Computed values

Task: estimate the DFT-r2SCAN result for the (11-20) face of hexagonal HfSe in P-6m2.
Answer: surface formation energy 1.61 J/m^2